Computed values

HSE06 run on GeSb2Se2Te2, Bi-for-Te substitution (Bi(Te)) (3-fold site) in a sheet, 1 in 8 (remark: doubtful) finished: E_vac − E_CBM = 4.78 eV
PBEsol run on (1 1 0)-oriented silver gallium oxide surface (space group I-42d, tetragonal), 7.2 Å film finished: E_vac − E_CBM = 5.41 eV